Computed values

bare (0001) surface of α-Al2O3, surface O atom (bonded to 2 Al, and to Si of the adsorbate; 0.4 Å above the adsorbate-free surface's top heavy atom) beside reacted SiMe3F (split into C2H6FSi (on Al and O) and CH3 (on Al)), θ = 0.73 nm⁻² by r²SCAN+rVV10 (remark: other products may be lower) -> shortest bond length O-Al 1.93 Å, longest bond length O-Al 2.03 Å, bond length O-Si (to the adsorbate) 1.66 Å